DFT results

An O atom (neighbours Zn at 1.92 Å (which has 4 O), Zn at 2.00 Å (4 O), In at 2.21 Å (5 O), In at 2.23 Å (6 O)) in low-density non-crystalline InGaZnO$_{4}$ (mass density 5.24 g/cm³) (non-defective cell, melt-quench realization 5) was studied in HSE06 ΔSCF on r2SCAN geometries (remark: not checked against measurements; a learned potential made the glass), where its core-electron binding energy shift ΔCEBE of O 1s from the O mean in the defect-free film equals -0.43 eV.